orthorhombic tin lead germanide SnPbGe4 in Imm2, no. 44, +4.5% shear strain between [010] and [100] by DFT-r2SCAN => N(E) within ~0.2 eV of EF 0.130 states/eV per atom, strain energy per atom 3.936 meV atom⁻¹, τ 1.009 GPa
Y2Ir3Ga in R-3m by DFT-PBEsol => N(E) within ~0.2 eV of EF 0.574 states/eV per atom, GH 69.48 GPa, E_VRH 184.6 GPa, single-crystal elastic constant C11 308.6 GPa, single-crystal elastic constant C12 110.6 GPa, single-crystal elastic constant C13 123.0 GPa
tetragonal Ti3In2Al intermetallic in P4/mmm, no. 123, on the lattice of Sc3In2Al by r2SCAN+SOC => N(E) within ~0.2 eV of EF 0.926 states/eV per atom
Mn2CdSi in P4/mmm by DFT-r2SCAN => N(E) within ~0.2 eV of EF 0.509 states/eV per atom, mean Fermi velocity ⟨vF⟩ 4.018 10⁵ m/s, spin polarisation near the Fermi level -15.29 %, largest atomic spin magnetic moment 2.974 μ_B
L21 TiCu2In by SCAN => N(E) within ~0.2 eV of EF 0.436 states/eV per atom, mean Fermi velocity ⟨vF⟩ 4.911 10⁵ m/s
Heusler MnCo2Sn, +1.5% uniaxial strain along [110] by DFT-HSE06 => N(E) within ~0.2 eV of EF 0.567 states/eV per atom, spin polarisation near the Fermi level -61.12 %, largest atomic spin magnetic moment 4.100 μ_B [expt.: unstrained MnCo2Sn (L2_1, Fm-3m): ordered moment 4 μB (for Mn)]
monoclinic ordered In0.25Al0.75 in C2/m, no. 12 by DFT-HSE06 => N(E) within ~0.2 eV of EF 0.355 states/eV per atom, mean Fermi velocity ⟨vF⟩ 13.58 10⁵ m/s
tetragonal cerium cobalt germanide CeCoGe3 in I4mm, no. 107 by DFT (LDA) => N(E) within ~0.2 eV of EF 1.434 states/eV per atom
monoclinic Ir2Rh2Cu intermetallic in Cm, no. 8, at 10 GPa by DFT-r2SCAN => N(E) within ~0.2 eV of EF 0.895 states/eV per atom
tetragonal Pd2AuZn3 intermetallic in P4/mmm, no. 123, +1.5% biaxial strain in the (001) plane, other dimensions held by vdW-DF3-opt1 => N(E) within ~0.2 eV of EF 0.301 states/eV per atom, strain energy per atom 6.211 meV atom⁻¹, mean biaxial stress (tension positive) 4.395 GPa
NbO in Pm-3m, -0.5% uniaxial strain along [111] by DFT-HSE06 => N(E) within ~0.2 eV of EF 0.233 states/eV per atom, strain energy per atom 0.359 meV atom⁻¹, stress along the uniaxial loading direction (positive for tension) -1.808 GPa
trigonal VHfS3Se in P3m1, no. 156 by DFT (LDA) => N(E) within ~0.2 eV of EF 0.301 states/eV per atom, spin polarisation near the Fermi level 80.90 %, largest atomic spin magnetic moment 1.102 μ_B
orthorhombic VNi2 intermetallic in Immm, no. 71, on the lattice of MoNi2 by r2SCAN+rVV10 => N(E) within ~0.2 eV of EF 0.924 states/eV per atom, mean Fermi velocity ⟨vF⟩ 3.274 10⁵ m/s, unscreened plasma energy averaged over polarisation directions 5.075 eV, ρ0λ averaged over transport directions 7.005 10⁻¹⁶ Ω m²
rhombohedral CaCuZn2 intermetallic in R3m, no. 160 by WC => N(E) within ~0.2 eV of EF 0.472 states/eV per atom, mean Fermi velocity ⟨vF⟩ 6.987 10⁵ m/s
cubic BaNbO3, at 10 GPa by HSEsol => N(E) within ~0.2 eV of EF 0.166 states/eV per atom
monoclinic La2Ag3In intermetallic in Cm, no. 8 by BLYP => N(E) within ~0.2 eV of EF 0.759 states/eV per atom
tetragonal ZrAg2In intermetallic in P4mm, no. 99 by DFT-HSE06 => N(E) within ~0.2 eV of EF 0.444 states/eV per atom, mean Fermi velocity ⟨vF⟩ 5.817 10⁵ m/s
tetragonal rubidium nickel selenide RbNiSe2 in I-4m2, no. 119 by r2SCAN+rVV10 => N(E) within ~0.2 eV of EF 0.664 states/eV per atom, mean Fermi velocity ⟨vF⟩ 4.166 10⁵ m/s
rhombohedral Ba2CuZn intermetallic in R3m, no. 160, at 1.5 GPa by MS-PBEl => N(E) within ~0.2 eV of EF 0.835 states/eV per atom, mean Fermi velocity ⟨vF⟩ 3.902 10⁵ m/s
trigonal HfCrSi2C4 in P3m1, no. 156 by r2SCAN+SOC => N(E) within ~0.2 eV of EF 0.067 states/eV per atom, largest atomic spin magnetic moment 2.133 μ_B, largest magnitude of the atomic orbital moment μL 0.014 μ_B
hexagonal calcium palladium copper phosphide Ca2PdCuP2 in P-6m2, no. 187 by optB88-vdW => N(E) within ~0.2 eV of EF 0.223 states/eV per atom
tetragonal niobium titanium carbide NbTiC2 in P4/mmm, no. 123 by DFT-r2SCAN => N(E) within ~0.2 eV of EF 0.305 states/eV per atom, mean Fermi velocity ⟨vF⟩ 6.656 10⁵ m/s, unscreened plasma energy averaged over polarisation directions 6.064 eV, basal-plane Drude plasma energy ħω_p 6.007 eV, c-axis Drude plasma frequency 6.174 eV, ρ0λ averaged over transport directions 9.662 10⁻¹⁶ Ω m²
hexagonal niobium molybdenum ruthenium carbide NbMoRuC in P-6m2, no. 187 by HSEsol => N(E) within ~0.2 eV of EF 0.457 states/eV per atom
monoclinic AuSn2 intermetallic in C2/c, no. 15 by DFT-PBEsol => N(E) within ~0.2 eV of EF 0.415 states/eV per atom, unscreened plasma energy averaged over polarisation directions 7.395 eV, ρ0λ averaged over transport directions 10.34 10⁻¹⁶ Ω m²
cubic TiIr7 intermetallic in Fm-3m, no. 225 by r2SCAN+SOC => N(E) within ~0.2 eV of EF 0.620 states/eV per atom
orthorhombic rubidium nickel hydride RbNiH in Cmcm, no. 63 by DFT-PBEsol => N(E) within ~0.2 eV of EF 0.365 states/eV per atom, spin polarisation near the Fermi level -33.44 %, GH 9.07 GPa, E_VRH 23.87 GPa, largest atomic spin magnetic moment 0.134 μ_B, νH 0.316
AgInGa in Ima2 by DFT-HSE06 => N(E) within ~0.2 eV of EF 0.322 states/eV per atom
Zr2CoNi in P21/m, -0.5% biaxial strain in the (001) plane by DFT-HSE06 => N(E) within ~0.2 eV of EF 0.632 states/eV per atom, strain energy per atom 0.553 meV atom⁻¹, mean biaxial stress (tension positive) -0.842 GPa
monoclinic titanium vanadium sulfide TiVS4 in P2/m, no. 10 by rVV10 => N(E) within ~0.2 eV of EF 0.518 states/eV per atom, spin polarisation near the Fermi level 66.66 %, GH 28.16 GPa, E_VRH 69.11 GPa, largest atomic spin magnetic moment 0.909 μ_B, νH 0.227
Ti3TaIr2 in Cmmm by N12 => N(E) within ~0.2 eV of EF 0.605 states/eV per atom
tetragonal Ta2Pt3 intermetallic in I4/mmm, no. 139 by DFT-r2SCAN => N(E) within ~0.2 eV of EF 0.784 states/eV per atom
CaCu4In in F-43m by DFT-HSE06 => N(E) within ~0.2 eV of EF 0.353 states/eV per atom